DFT results

crystal  space group  method  mean distance from the Na site to its 4 nearest neighbours [Å]
Na2AlGaTe4  Pc  HSE  3.119